DFT results

DFT (PBEsol) run on TiVAs [P4/nmm], (100) surface, 5.3 Å film finished: calculated band gap = 0.0 eV
hybrid DFT (HSE06) run on Zr4PtCu [P4/mmm], gold on the platinum site, 1 in every 4 substituted finished: substitution energy = 1.2 eV